Calculated properties

crystal  symmetry  system  theory  result
LuZn  Pm-3m  on the lattice of ZrZn  DFT-HSE06  calculated bandgap energy 0.00 eV
Sr2LaTaO6  R-3  -  AM05  atomic volume 15.1 Å³/atom
SnSbAsO$_{6}$  P312, #149  -  DFT-PBEsol  Debye characteristic temperature from elastic data 404.4 K
Ag$_{2}$CdSnSTe$_{3}$  Cm, #8  uniaxial strain ∥ [010]: -1%  GW (G0W0 from r2SCAN)  calculated bandgap energy 0.52 eV
Rb$_{2}$BiSbO$_{4}$  C2, #5  uniaxial strain ∥ [100]: +3%  DFT-HSE06  calculated bandgap energy 2.99 eV
SrZnCdF6  P312  -  SOGGA  hole effective mass (harmonic mean over directions) 4.404 m₀; shear modulus (VRH average) 21.82 GPa; Young's modulus E in the Hill approximation 59.07 GPa; maximum phonon frequency at Γ (simulation cell) 422.8 cm-1; mixing energy relative to SrZn$_{2}$F$_{6}$ and SrCd$_{2}$F$_{6}$ in the P-31m structure 5.969 meV per atom; ν$_{VRH}$ 0.354
WRuCoCu  Pmmm, #47  -  DFT-PBEsol  atomic volume 12.5 Å³/atom
Li$_{2}$PtO$_{3}$  C2/m, #12  pressurized to 10 GPa  DFT-r2SCAN  maximum distance from O to its first-shell neighbors 2.095 Å; change in cell volume -7.054 %